Calculated properties

Formula	Space group	Case	Functional	Result
A15 Mo₃Ir	-	uniaxial strain ε = -2% along [111]	r2SCAN	atomic volume 15.2 A^3/atom
YLu₃S₈	P1	-	PBEsol	calculated band-gap energy 1.69 eV